Q: What does DFT (r2SCAN) give for Mn2SSe (R-3m, No. 166) (↑↓↑↓ spin stacking of (0001) planes) (remark: doubtful: it includes the strain energy of another functional's geometry)?
A: The energy relative to the ferromagnetic start is -145.4 meV per Mn atom.

Q: What does DFT (PBEsol) give for yttrium lutetium tantalum oxide (YLuTa2O8) (P2, No. 3) (at 1.5 GPa)?
A: The longest distance from O to its first shell of neighbours is 1.980 Å and the change in volume is -0.992 %.